orthorhombic InAlAsSb (Pmn2$_{1}$), neutral vacancy on the indium sublattice, 32-atom simulation cell
functional: r2SCAN+D4
remark: doubtful
total spin magnetic moment of the cell: 0.380 μ_B
largest single-site spin moment (m$_{max}$): 0.260 μ_B